1. MgZnO2 in R-3m, (11-20) surface, 7.6 Å film: PBE+D3(BJ) (remark: doubtful: it includes the strain energy of another functional's geometry) surface energy 2.18 J/m2
2. hexagonal ordered HfTa1.5Nb0.5N3 in #187, W dopant on a Nb site, site fraction 1/4: DFT (PBEsol) density of states within about 0.4 eV of the Fermi level 0.272 states/eV per atom